crystal, space group, case, theory, result
NbW3Si8 (niobium tungsten silicide), No. 123, "antimony-on-silicon substitution (site 4 of 4), 1/32 substitution", optB88-vdW, density of electronic states g(E) within roughly 0.4 eV on either side of the Fermi level 0.203 states/eV per atom
ScZr5Rh6 intermetallic, No. 65, -, mBEEF, density of electronic states g(E) within roughly 0.4 eV on either side of the Fermi level 0.868 states/eV per atom
Zr4GaC2 (zirconium gallium carbide), No. 63, "hafnium-on-zirconium substitution (4-fold site), 1/24 substitution", PBEsol, density of electronic states g(E) within roughly 0.4 eV on either side of the Fermi level 0.514 states/eV per atom
Zr2RuPd intermetallic, No. 123, "silver-on-ruthenium substitution, 1/8 substitution", HSE06, density of electronic states g(E) within roughly 0.4 eV on either side of the Fermi level 0.669 states/eV per atom
ZnNiGaO4, Imma, "Hg substituting for Zn, 1 in 4", EV93, density of electronic states g(E) within roughly 0.4 eV on either side of the Fermi level 0.223 states/eV per atom; degree of spin polarisation around EF 93.89 %; net magnetic moment of the simulation cell (spin only) 3.998 μB; largest single-site spin moment (m_max) 1.048 μB
Ba3ScZr2O9 (barium scandium zirconium oxide), No. 164, "strontium-on-barium substitution (site 2 of 2), 1/6 substitution", HISS, density of electronic states g(E) within roughly 0.4 eV on either side of the Fermi level 0.450 states/eV per atom
ZrTaAu8 intermetallic, No. 65, -, SCAN+rVV10, density of electronic states g(E) within roughly 0.4 eV on either side of the Fermi level 0.468 states/eV per atom
ordered LaRuSn0.5Si0.5, No. 99, -, HSE06, density of electronic states g(E) within roughly 0.4 eV on either side of the Fermi level 0.583 states/eV per atom
HfZrNbN2 (hafnium zirconium niobium nitride), No. 160, -, AM05, density of electronic states g(E) within roughly 0.4 eV on either side of the Fermi level 0.366 states/eV per atom
Mg4Sc3Ag, P4/mmm, "Hf substituting for Sc (14-fold site), 1 in 12", HISS, density of electronic states g(E) within roughly 0.4 eV on either side of the Fermi level 0.537 states/eV per atom
Zr2S3 (zirconium sulfide), No. 148, "scandium-on-zirconium substitution (site 2 of 3), 1/16 substitution", PBEsol, density of electronic states g(E) within roughly 0.4 eV on either side of the Fermi level 0.408 states/eV per atom
Ba3Bi4O12, Im-3, "neutral Bi vacancy, 38-atom cell", PBEsol, density of electronic states g(E) within roughly 0.4 eV on either side of the Fermi level 0.622 states/eV per atom
Sc4Cu2ZnAl, R-3m, "neutral Zn vacancy, 32-atom cell", optB88-vdW, density of electronic states g(E) within roughly 0.4 eV on either side of the Fermi level 0.949 states/eV per atom
ZrTaTiWC4, No. 8, -, r²SCAN, density of electronic states g(E) within roughly 0.4 eV on either side of the Fermi level 0.335 states/eV per atom; Voigt–Reuss–Hill shear modulus 206.3 GPa; Young's modulus (Voigt–Reuss–Hill average) 502.9 GPa; ΔH_mix relative to ZrTi2WC4 (C2/m) and ZrTa2WC4 (C2/m) -14.77 meV per atom; νH 0.219; vL (polycrystal) 7.445 km s⁻¹
ZrRuFeSn intermetallic, No. 215, -, PBEsol, density of electronic states g(E) within roughly 0.4 eV on either side of the Fermi level 0.353 states/eV per atom
Sc3Cu2Ga9 intermetallic, No. 71, -, TM, density of electronic states g(E) within roughly 0.4 eV on either side of the Fermi level 0.338 states/eV per atom